Simulation summary

Q: What does HSE give for EuAl₃(BO₃)₄ (C2)?
A: The optical dielectric constant is 3.09, the refractive index is 1.76, the birefringence is 0.081, the sub-bandgap reflectance is 0.076 and the electronic polarizability α_e is 17.9 Å³ per formula unit.